Computed values

tetragonal CaRuSi3 [I4mm] | DFT-r2SCAN | average volume per atom 17.1 Å3/atom
monoclinic Mn3FeNb8O24 [P2] | r2SCAN+U | theoretical energy gap 2.06 eV
monoclinic Au8Al2Sn [C2/m] | DFT-r2SCAN | Re εr at 633 nm wavelength -18 | ε″(633 nm) 22
triclinic Tl2HgMnBr6 [P-1] | r2SCAN+U+rVV10 shifted to the HSE06 gap | refractive index at 589 nm for light polarized at 56° to b 2.29 | n(589 nm) at 34° from c 2.31 | refractive index n at 27° from [100] (λ = 589 nm) 2.41
rhombohedral K3Ac3NpS8 [R-3m] | r2SCAN+rVV10 | largest spin magnetic moment in an atom-centered sphere 2.96 Bohr magnetons
orthorhombic Pd5Cu2Si [Pbam] | DFT-r2SCAN | NN Pd–Si separation 2.38 Å | NN Pd–Cu separation 2.57 Å
monoclinic C2H3Cd2N3O5S [C2/c] | r2SCAN+rVV10 shifted to the HSE06 gap | refractive index n along [010] at λ = 589 nm 1.67 | refractive index n at 35° from [100] (λ = 589 nm) 1.75 | n(589 nm) at 55° from c 1.79
monoclinic CaIrF6 [C2/m] | DFT-r2SCAN | formation energy from the elements -2.64 eV/atom
tetragonal Sc2TiPd9 [P4/mmm] | DFT-r2SCAN | PDOS(EF) of scandium 3d orbitals per eV per atom of Sc 0.37 | PDOS(EF) of titanium 3d orbitals per eV per atom of Ti 0.75 | PDOS(EF) of palladium 4d orbitals per eV per atom of Pd 0.31
cubic ErTl [Pm-3m] | DFT-r2SCAN | elastic stiffness constant C11 73.4 GPa | elastic stiffness constant C12 57.7 GPa | elastic stiffness constant C44 34.4 GPa
tetragonal Ti3VZn2 [P4/mmm] | r2SCAN+SOC | orbital magnetic moment of vanadium with spins along c -0.022 Bohr magnetons | orbital moment μL of V for b-axis magnetisation -0.019 Bohr magnetons
orthorhombic silicon disulfide [Pna21] | DFT-r2SCAN | average QTAIM charge of Si 2.67 e | average QTAIM charge of S -1.34 e
Ba3MgUS6 [R-3c] | r2SCAN+rVV10 | effective mass of conduction electrons within the a–b plane 14 m_0 | me* along c 8.0 m_0
garnet-type Mn3Fe2Ge3O12 | r2SCAN+U | incompressibility 145 GPa
triclinic C12H8BrF3N2O3 [P-1] | r2SCAN+rVV10 shifted to the HSE06 gap | static refractive index n(0) 1.84 | high-frequency dielectric constant ε∞ 3.40 | refractive index n (λ = 589 nm) 1.97 | double refraction at long wavelengths 0.518 | double refraction for 589 nm light 0.738 | photon energy at which the direct absorption coefficient reaches 1 μm⁻¹ 3.06 eV
Zr2Ni3Si5 [Ibam] | DFT-r2SCAN | Re εr at 633 nm wavelength 3.2 | ε″(633 nm) 22
Ag3NbCl2F6 [C2/m] | r2SCAN+SOC | valence-band spin splitting Δv 0.00 meV | valence-band spin-splitting coefficient α 0.00 eV Å | CB spin splitting 0.00 meV | conduction-band spin-splitting coefficient α 0.00 eV Å
C8H14N2O5 [Cc] | r2SCAN+rVV10 | energy spacing of the two uppermost valence bands 0.15 eV
triclinic FeNi7Rh2 [P-1] | DFT-r2SCAN | PDOS(EF) of iron 3d orbitals per eV per atom of Fe 0.42 | PDOS(EF) of nickel 3d orbitals per eV per atom of Ni 0.91 | PDOS(EF) of rhodium 4d orbitals per eV per atom of Rh 0.65
hexagonal Y5Sb3F [P63/mcm] | DFT-r2SCAN | average volume per atom 24.2 Å3/atom
orthorhombic AlNbBr8 [Cmcm] | r2SCAN+rVV10 | hole effective mass along c 1.6 m_0 | a-axis hole effective mass 2.5 m_0 | hole eff. mass (b direction) 4.4 m_0
Na2Cu2TeO6 [C2/m] | r2SCAN+U | magnitude of the spin contribution to the copper magnetic moment in the presence of SOC 0.68 Bohr magnetons
monoclinic La6ScZn2 [C2/m] | DFT-r2SCAN | net magnetic moment μ 0.04 μB per atom
orthorhombic VNi3Pd2 [Cmmm] | DFT-r2SCAN | V-site Vzz -0.79 ×10²¹ V/m² | V quadrupolar asymmetry parameter ηQ 0.79 | modulus of the vanadium nuclear quadrupole coupling e²Qq/h 0.989 MHz | maximum vanadium nuclear quadrupole resonance (NQR) frequency 0.198 MHz | Pd-site Vzz -4.01 ×10²¹ V/m² | Pd quadrupolar asymmetry parameter ηQ 0.25